DFT results

| crystal | space group | system | functional | remark | ²⁷Al isotropic hyperfine coupling constant [MHz] | ²⁷Al anisotropic hyperfine constant b (A∥ = a + 2b) [MHz] |
|---|---|---|---|---|---|---|
| α-Al2O3 | R-3c | Be on Al's site, charge 0, spin 1/2, about C1 symmetry, nucleus: Al with 6 O at 1.82 to 1.97 Å, 1.87 Å from the atom with the most spin | PBEsol on HSE06 geometries | the isotropic part lacks core polarization | -19.4 | 0.81 |
| AlN | - | yttrium–zinc complex (Y<sub>Al</sub>–Zn<sub>Al</sub>), charge 0, spin 1/2, about Cs symmetry, nucleus: Al with 4 N at 1.85 to 1.89 Å, 1.87 Å from the atom with the most spin, mean of 2 alike | r2SCAN on HSE06 geometries | the isotropic part lacks core polarization | -20.9 | 0.40 |
| h-BN | - | aluminum–aluminum complex (Al<sub>B</sub>–Al<sub>B</sub>), at the measured lattice, charge +1, spin 1/2, about C2 symmetry, nucleus: Al with 4 N at 1.75 to 2.02 Å, part of the defect, 1.8 Å from the atom with the most spin, mean of 2 alike | r2SCAN on HSE06 geometries | the isotropic part lacks core polarization | -33.6 | 2.57 |